DFT results

At the HSE06 on r²SCAN geometries level, Se replacing N at an edge-type threading dislocation with an a-type Burgers vector in GaN [No. 186] (Burgers vector 1/3⟨11-20⟩, line along [0001], glide plane (1-100), core structure: 8 ring, one defect per 10.4 Å of line) (remark: not checked against measurements) shows a most stable charge state (at the core, Fermi level at mid-gap) of 1 e, a most stable charge state (in the bulk, Fermi level at mid-gap) of 1 e, a transition level above the bulk valence band (+1/0, at the core) of 2.08 eV and a transition level above the bulk valence band (0/-1, at the core) of 2.12 eV.
According to PBEsol on r²SCAN geometries, an extra W atom in amorphous In2O3 (Fermi level at mid-gap) (remark: not checked against measurements; a learned potential made the glass; the cell was lower at charge +4 and +5, which isn't counted) has a most stable charge state of 6 e.
According to HSE06 on r²SCAN geometries, one excess Mn atom in methyl-terminated silicate glass (SiCOH) having 2 methyl groups per 3 Si atoms (E_F = (E_VBM + E_CBM)/2) (remark: not checked against measurements; the glass is a bond-switching model; a higher charge may be more stable; no lower charge was tried) has a most stable charge state of 2 e.
According to PBEsol on r²SCAN geometries, amorphous SiO₂ with one OH group to six Si, containing one interstitial Y atom (E_F = (E_VBM + E_CBM)/2) (remark: not checked against measurements; the glass is a bond-switching model) has a most stable charge state of 1 e.
According to HSE06 on r²SCAN geometries, interstitial Sb in a-Si:H with 10 at.% H (E_F = (E_VBM + E_CBM)/2) (remark: not checked against measurements; a learned potential made the glass; no lower charge was tried; the cell was lower at charge 0, which isn't counted) has a most stable charge state of 1 e.
At the DFT-r2SCAN level, an extra Ag atom in H-free amorphous silicon oxycarbide with 9% C (E_F = (E_VBM + E_CBM)/2) (remark: not checked against measurements; the glass is a bond-switching model) shows a most stable charge state of 1 e.
At the HSE06 on r²SCAN geometries level, Ge_As substitutional defect in the As core of a pure-edge Lomer dislocation in GaAs [No. 216] (Burgers vector 1/2⟨110⟩, line along ⟨110⟩, glide plane (001), core structure: 5/7 ring, one defect per 16.0 Å of line) (remark: not checked against measurements; the crystal between the cell's cores is strongly sheared) shows a most stable charge state (at the core, Fermi level 47% of the way up the gap) of -1 e and a most stable charge state (in the bulk, Fermi level 47% of the way up the gap) of -1 e.
According to DFT-r2SCAN, amorphous La₂O₃ with one added Y atom (E_F = (E_VBM + E_CBM)/2) (remark: not checked against measurements; a learned potential made the glass) has a most stable charge state of 3 e.
At the DFT-r2SCAN level, amorphous HfAl₂O₅ with one added K atom (E_F = (E_VBM + E_CBM)/2) (remark: not checked against measurements; a learned potential made the glass) shows a most stable charge state of 1 e.
According to HSE06 on r²SCAN geometries, amorphous ZnSnO₃ with one added Rh atom (E_F = (E_VBM + E_CBM)/2) (remark: not checked against measurements; a learned potential made the glass) has a most stable charge state of 3 e.
At the PBEsol on r²SCAN geometries level, amorphous GeSe₂ with one added Ag atom (E_F = (E_VBM + E_CBM)/2) (remark: not checked against measurements; a learned potential made the glass; no lower charge was tried; the guest binds to a flaw of the glass in some cells) shows a most stable charge state of -1 e.
At the HSE06 on r²SCAN geometries level, interstitial Ca at the Lomer edge dislocation in Si [Fd-3m] (Burgers vector 1/2⟨110⟩, line along ⟨110⟩, glide plane (001), core structure: 5/7 ring, one defect per 15.4 Å of line) (remark: not checked against measurements; the crystal between the cell's cores is strongly sheared) shows a most stable charge state (at the core, Fermi level at mid-gap) of 2 e, a most stable charge state (in the bulk, Fermi level at mid-gap) of 2 e, a transition level above the bulk valence band (+2/0, at the core) of 0.80 eV and a transition level above the bulk valence band (+2/+1, in the bulk) of 0.92 eV.